First-principles data

* unsupported 6-cation-layer (010) slab cleaved from ferroelectric o-Hf$_{0.5}$Zr$_{0.5}$O$_{2}$ (Pca21), polarization along the c axis, alternating Hf/Zr layers, coverage of 3 H$_{2}$O per 27 Å² on each surface: r²SCAN+rVV10 (remark: not checked against measurements) mean bond length of O bound to 4 cations (at the surface) 2.18 Å, mean Bader charge of O bound to 4 cations (at the surface) -1.34 e, mean bond length of OH bound to 1 cation (at the surface) 2.02 Å, mean Bader charge of OH bound to 1 cation (at the surface) -0.66 e, mean bond length of OH bound to 2 cations (at the surface) 2.15 Å, mean Bader charge of OH bound to 2 cations (at the surface) -0.68 e
* unsupported 6-cation-layer (010) slab cleaved from ferroelectric o-ZrO$_{2}$ (Pca21), bulk P along [001], H$_{2}$O surface density of 4 per 27 Å² on each of the two faces: r²SCAN+rVV10 (remark: not checked against measurements; some molecules are loosely bound and turn easily; sensitive to the arrangement of H) mean bond length of O bound to 4 cations (at the face with the higher vacuum level) 2.19 Å, mean Bader charge of O bound to 4 cations (at the face with the higher vacuum level) -1.35 e, mean bond length of OH bound to 1 cation (at the face with the higher vacuum level) 2.02 Å, mean Bader charge of OH bound to 1 cation (at the face with the higher vacuum level) -0.66 e, mean bond length of OH bound to 2 cations (at the face with the higher vacuum level) 2.15 Å, mean Bader charge of OH bound to 2 cations (at the face with the higher vacuum level) -0.68 e
* t-HfO$_{2}$ (101) slab in vacuum (P42/nmc, 5 cation layers), Miller indices referred to a 3.6 × 3.6 × 5.2 Å cell, 1 NH$_{3}$ adsorbed per 45 Å² surface cell on each side: r²SCAN+rVV10 (remark: not checked against measurements; it may have no barrier to the lower form; only metastable) mean bond length of O bound to 4 cations (at the surface) 2.21 Å, mean Bader charge of O bound to 4 cations (at the surface) -1.34 e